Calculations on a selenium-on-phosphorus substitution (3-fold site) in Au2P3 [C2/m] (substituted fraction x = 1/18) with r2SCAN yield a substitution energy of 1.34 eV. With MACE-MPA-0 (machine-learned potential), we obtain for Zr substituting for Nb in D022 NbAl3 [I4/mmm] (1 in 9) a substitution energy of -0.10 eV. Calculations on a hafnium-on-titanium substitution in TiB [Pnma] (substituted fraction x = 1/16) with PBE (remark: doubtful: it includes the strain energy of another functional's geometry) yield a substitution energy of 0.49 eV. Calculations on a tin-on-indium substitution in InSc3N4 [C2/m] (substituted fraction x = 1/6) with PBE yield a substitution energy of 0.42 eV. Calculations on a tin-on-antimony substitution (7-fold site) in Ir3Ge7-type Mo3Sb7 (substituted fraction x = 1/28) with LDA (remark: doubtful: it includes the strain energy of another functional's geometry) yield a substitution energy of 0.54 eV. Calculations on a silver-on-calcium substitution in ZnCa2P2 [I4/mmm] (substituted fraction x = 1/10) with PBEsol yield a substitution energy of 3.37 eV. Calculations on a zinc-on-aluminum substitution (next to 10 Al and 2 Nb) in Al5Nb [C2/c] (substituted fraction x = 1/30) with PET-OMAD-S (machine-learned potential) yield a substitution energy of 0.26 eV. With PBE, we obtain for a tin-on-gallium substitution in Al3GaO6 [R3] (substituted fraction x = 1/4) (remark: doubtful: it includes the strain energy of another functional's geometry) a substitution energy of 3.77 eV. Calculations on Si substituting for Ga (site 4 of 4) in Ga4PAs3 [R3m] (under -0.5% of biaxial strain in the (0001) plane ({111} on the underlying cubic axes), 1 in 16) with r2SCAN (remark: doubtful: it includes the strain energy of another functional's geometry) yield a substitution energy of 1.57 eV. Calculations on Si substituting for Al (next to 3 As and 1 Sb) in Al2AsSb [R3m] (1 in 14) with LDA yield a substitution energy of 1.76 eV. Calculations on an indium-on-gallium substitution in Al5GaAs6 [P3m1] (substituted fraction x = 1/4) with LDA (remark: doubtful: it includes the strain energy of another functional's geometry) yield a substitution energy of 0.36 eV. Calculations on a chlorine-on-oxygen substitution (site 3 of 3) in Ta2O5 [Cmmm] (substituted fraction x = 1/20) with LDA yield a substitution energy of 3.52 eV. Calculations on Sn substituting for Bi (next to 2 S and 4 Te) in Bi4Sb2STe8 [P-1] (1 in 8) with r2SCAN+rVV10 yield a substitution energy of 0.28 eV. Calculations on a bismuth-on-germanium substitution in Cu2GeSe3 [Cm] (substituted fraction x = 1/5) with PBEsol (remark: doubtful: it includes the strain energy of another functional's geometry) yield a substitution energy of 0.45 eV. With r2SCAN, we obtain for manganese at a substitutional site in body-centered cubic Au (substituted fraction x = 1/32) (remark: doubtful: it includes the strain energy of another functional's geometry) a substitution energy of 2.68 eV. Calculations on a niobium-on-molybdenum substitution in MoW2Si6 [C222] (substituted fraction x = 1/4) with PBEsol yield a substitution energy of -0.33 eV. With AM05, we obtain for a zinc-on-cobalt substitution in P2-CoNaO2 [P63/mmc] (substituted fraction x = 1/8) (remark: doubtful: it includes the strain energy of another functional's geometry) a substitution energy of -0.42 eV. Calculations on an yttrium-on-hafnium substitution in L12 Ir3Hf (substituted fraction x = 1/8) with WC (remark: doubtful: it includes the strain energy of another functional's geometry) yield a substitution energy of 1.68 eV. With LDA, we obtain for an indium-on-silicon substitution in 3C-SiC (substituted fraction x = 1/27) a substitution energy of 4.45 eV. With r2SCAN, we obtain for a carbon-on-nitrogen substitution in rock-salt TiN [Fm-3m] (substituted fraction x = 1/16) a substitution energy of 1.54 eV. Calculations on a silver-on-calcium substitution in ZnCaF4 [Cmmm] (substituted fraction x = 1/4) with PBEsol yield a substitution energy of 8.66 eV. With PBEsol, we obtain for a gallium-on-zinc substitution (next to 1 Se and 3 Te) in ZnCdSeTe [P1] (substituted fraction x = 1/6) a substitution energy of 0.82 eV. Calculations on a phosphorus-on-selenium substitution (site 2 of 2) in Zn2Cd2Se3Te [Pmm2] (substituted fraction x = 1/12) with MACE-MPA-0 (machine-learned potential) yield a substitution energy of 1.12 eV. With PBE, we obtain for a phosphorus-on-nitrogen substitution (next to 3 Mo and 3 Nb) in Mo3NbC2N2 [P3m1] ((0001)-oriented, in-plane biaxial strain of +1.2%, 1 of 8 sites doped) a substitution energy of 1.55 eV.